First-principles data

crystal, symmetry, functional, average Sn-site bond length (8 nearest neighbors) [Å]
AsFO4Sn, C2/m, HSE06, 2.369